Formula	Space group	System	Functional	Remark	Result
ordered Ba₀.₅Sr₀.₅Hf₀.₅Zr₀.₅O₃	F-43m	(001) biaxial strain, ε = -1%	SevenNet-l3i5 (machine-learned potential)	-	volume 14.6 Å³/atom
ordered ZnS₀.₅Se₀.₅	Cm	-	PBE	-	volumetric mass density 4.592 g/cc; avg. NN distance r_NN 2.390 Å; lattice constant a 20.51 Å; b 3.949 Å; cell length c 6.479 Å; lattice angle β of the conventional cell 90.00 °
NbMn₃Ag₂O₈	C2/m	-	PBE+U	-	lattice constant a 10.37 Å; b 6.590 Å; cell length c 6.436 Å; lattice angle β of the conventional cell 124.9 °
Ni₂BaAs₂	C2/m	(001) biaxial strain, ε = +1.6%	PBE+SOC	-	density of states N(E) averaged over approximately E_F ± 0.2 eV 0.712 states/eV per atom
wurtzite SiGe	P63mc	at 4 GPa	PBE	doubtful: it includes the strain energy of another functional's geometry	enthalpy difference with respect to the zincblende (ZB) structure 12.24 meV/atom
ordered Ga₀.₅Al₀.₅N	F-43m	-	LDA	doubtful: it includes the strain energy of another functional's geometry	relative energy E_rel (reference: R3m ordering) -0.002 meV/atom
TiRu₂Nb	Fm-3m	-	PW91	-	volume 15.3 Å³/atom
Sn₂Ni₃Mn₃	Amm2	(001) biaxial strain, ε = +2.4%	PBEsol	-	calculated VBM–CBM gap 0.00 eV
ZrTiAs2	P-6m2	P-6m2 order with 9% unlike pairs	PBEsol	-	volumetric mass density 6.530 g/cc; avg. NN distance r_NN 2.604 Å; lattice constant a 3.699 Å; cell length c 24.81 Å
Si₃CO₈	Cmmm	-	PBEsol	-	hole effective mass (harmonic mean over directions) 1.374 m_e
ordered In₀.₅Ga₀.₅S₀.₂₅Se₀.₇₅	P3m1	uniaxially strained by +1.5% along [1-100]	HSE06@PBE	-	calculated VBM–CBM gap 0.89 eV
scandium tantalate	P-4m2	10 GPa	PET-OMat-S (machine-learned potential)	-	volume 10.3 Å³/atom
HfSSe	-	atomically thin sheet, uniaxially strained by +3.2% along a shortest lattice vector	PBEsol	doubtful	CBM depth below vacuum 4.98 eV
ordered Hf₀.₅Ti₀.₅N	P4/mmm	6 GPa	SCAN	-	volume 10.3 Å³/atom
V2WMoSi8	Cmm2	-	PET-OMAD-S (machine-learned potential)	-	lowest optical phonon frequency at Γ (imaginary shown as negative) 132.8 cm-1
ordered Si₀.₅Ge₀.₅O₂	P2₁/c	+2.25% biaxial (001) strain at constant perpendicular cell length	PBE	-	hole effective mass (harmonic mean over directions) 1.402 m_e; E(ε) − E(0) 12.82 meV/atom; direction-averaged in-plane stress σ_ip (positive for tension) 10.17 GPa